Calculated properties

Q: What does PBEsol ΔSCF on r²SCAN+rVV10 geometries give for a surface Hf atom (bonded to 6 O, and to O of the adsorbate; 1.9 Å below the adsorbate-free surface's top heavy atom) beside intact adsorbed HCOOH on hydroxylated ($\bar{1}$11) surface of monoclinic HfO$_{2}$ (2.3 terminal OH/nm², 2.3 bridging OH/nm², 2.3 H$_{2}$O/nm²) (adsorbed at a surface density of 0.76 × 10¹⁴ per cm²) (remark: its lab check passed, but had no case like this; its calibration, in a metal, may not carry over; at best metastable, as a reacted form is lower; less sure for a transition metal in a compound)?
A: The BE(Hf 4f7/2) relative to E$_{vac}$ of the surface prior to adsorption (single-line experimental calibration) is 20.82 eV.